First-principles data

According to optB86b-vdW, Ca6MoO8 (Fm-3m, #225) has a density of states within about 0.4 eV of the Fermi level of 0.257 states/eV per atom, a spin polarisation near the Fermi level of 97.20 % and a largest spin moment on one atom of 1.531 μB.
According to DFT-PBEsol, Nb4AlC2P (P-6m2, #187) has a density of states within about 0.4 eV of the Fermi level of 0.373 states/eV per atom.